Cm3SbO7 (Cmcm) / r²SCAN shifted to the HSE06 gap / refractive index n (λ → ∞) 2.06 / high-frequency dielectric constant 4.26 / n(589 nm) 2.11 / static electronic birefringence 0.009 / birefringence at 589 nm 0.011 / Abbe number Vd 33